DFT results

Calculations on an O atom (bonded to 4 In; 3.97 Å from the defect) at interstitial H (charge -1; as H on metal; nearest metals In at 1.8 Å, In at 1.9 Å, Zn at 2.2 Å, Zn at 3.5 Å and In at 3.5 Å) in amorphous In-Zn oxide (In:Zn = 5:1) with LAK on r²SCAN geometries (remark: such values missed their lab check; a learned potential made the glass; usually not the lowest form at this charge) yield a NQCC C_Q for ¹⁷O of -2.46 MHz.

Calculations on an O atom (bonded to 1 In and 2 Ga at 1.82 to 2.12 Å) (the higher in coupling of 2 such) in amorphous In-Ga oxide (In:Ga = 1:2) (defect-free, quenched sample 6) with LAK on r²SCAN geometries (remark: such values missed their lab check; a learned potential made the glass) yield a NQCC C_Q for ¹⁷O of 4.82 MHz.

Calculations on an O atom (bonded to 1 In and 2 Zn; 3.46 Å from the defect) at interstitial H (charge -1; as a hydroxyl; nearest metals Zn at 2.6 Å, Zn at 2.7 Å, Ga at 2.7 Å, In at 2.8 Å and Ga at 2.9 Å) in amorphous In-Ga-Zn oxide (In:Ga:Zn = 1:3:2) with DFT-r2SCAN (remark: such values missed their lab check; a learned potential made the glass; metals trap two of the electrons, and in HSE06 such forms are almost never as stable as charge +1) yield a NQCC C_Q for ¹⁷O of 5.02 MHz and a η (EFG) of 0.22.

Calculations on an O atom (bonded to 2 Ga and 1 Zn at 1.83 to 2.00 Å) (the lower in coupling of 2 such) in amorphous gallium-zinc oxide (5:1 Ga:Zn) (defect-free, quenched sample 5) with r²SCAN with semicore states (remark: such values missed their lab check; a learned potential made the glass) yield a NQCC C_Q for ¹⁷O of -5.34 MHz.

With DFT-r2SCAN, we obtain for an O atom (bonded to 2 In and 2 Zn; 3.56 Å from the defect) at interstitial H (charge -1; as a hydroxyl; nearest metals Zn at 2.4 Å, Zn at 2.5 Å, In at 2.7 Å, In at 3.0 Å and Zn at 3.1 Å) in amorphous indium gallium zinc oxide with an atomic ratio of In:Ga:Zn = 5:1:3 (remark: such values missed their lab check; a learned potential made the glass; it may ionize in a larger cell; metals trap two of the electrons, and in HSE06 such forms are almost never as stable as charge +1) a NQCC C_Q for ¹⁷O of 3.29 MHz and a η (EFG) of 0.72.

With DFT-r2SCAN, we obtain for an O atom (bonded to 1 In and 3 Zn; 2.74 Å from the defect) at interstitial H (charge -1; as H on metal; nearest metals Zn at 1.6 Å, In at 2.2 Å, Zn at 2.4 Å, In at 3.1 Å and Zn at 3.1 Å) in amorphous indium-zinc oxide (1:2 In:Zn) (remark: such values missed their lab check; a learned potential made the glass; usually not the lowest form at this charge) a NQCC C_Q for ¹⁷O of -2.51 MHz and a η (EFG) of 0.36.

Calculations on an O atom (bonded to 4 Zn; 2.79 Å from the defect) at an O vacancy with one H 2.1 Å away (charge -1; as H on metal; the missing O was bonded to 1 Ga and 2 Zn; the metals nearest to the vacant site are Ga at 1.5 Å, Zn at 1.6 Å, Zn at 1.9 Å, Ga at 3.3 Å and Zn at 3.4 Å) in amorphous indium gallium zinc oxide with an atomic ratio of In:Ga:Zn = 1:1:4 with LAK on r²SCAN geometries (remark: such values missed their lab check; a learned potential made the glass; it may ionize in a larger cell; metals trap two of the electrons, and in HSE06 such forms are almost never as stable as charge +1) yield a NQCC C_Q for ¹⁷O of 2.34 MHz.

Calculations on an O atom (bonded to 1 In and 2 Ga; 3.31 Å from the defect) at an O vacancy (charge 0; the missing O was bonded to 3 Ga; nearest metals Ga at 1.4 Å, Ga at 1.7 Å, Ga at 2.4 Å, Ga at 3.5 Å and In at 3.6 Å) in amorphous indium gallium zinc oxide with an atomic ratio of In:Ga:Zn = 1:4:1 with DFT-r2SCAN (remark: such values missed their lab check; a learned potential made the glass) yield a NQCC C_Q for ¹⁷O of 5.43 MHz and a η (EFG) of 0.15.